Calculated properties

With revTPSS, we obtain for Sc2Fe3Ga in P63/mmc a density of states within about 0.4 eV of the Fermi level of 0.893 states/eV per atom, a spin polarisation near the Fermi level of -26.11 % and a largest spin moment on one atom of 1.776 μB.

With PBE, we obtain for tetragonal HfGeSi₂O₈ in I4̄m2 (+1.6% (001) biaxial strain) a volume of 10.7 Å³ per atom.

With PBEsol, we obtain for orthorhombic Sn₂HfSiO₈ in Cmm2 a lowest optical phonon at the zone centre (negative if imaginary) of 97.20 cm⁻¹, a mean electronic relative permittivity of 4.427 and a long-wavelength refractive index (mean over directions) of 2.104.

Calculations on cubic double perovskite barium yttrium niobate (sheared by +1.8% between the [110] and [001] axes) with PET-OMAD-S (machine-learned potential) yield a lowest optical phonon at the zone centre (negative if imaginary) of -93.75 cm⁻¹.

With PBE, we obtain for tetragonal Al₂GaNi₉ in P4/mmm (uniaxial strain ∥ [100]: +3%) a net moment of 0.18 μB per atom.

Calculations on rhombohedral PbLi₂TeO₆ in R3 with PBE yield an elastic constant C33 of 182.9 GPa, an elastic constant C44 of 69.08 GPa, a Poisson's ratio (Hill average) of 0.238, a longitudinal speed of sound in a polycrystal of 5.367 km/s, a transverse speed of sound in a polycrystal of 3.147 km/s and an elastic Debye temperature of 461.2 K.

Calculations on trigonal WNb₂TaC₂ in P3m1 (P3m1-ordered, unlike-pair fraction 10%) with PET-OMAD-S (machine-learned potential) yield a volume of 13.4 Å³ per atom.

With PBE, we obtain for orthorhombic GaTlSeTe in Amm2 a mean electron mass of 0.40 electron masses.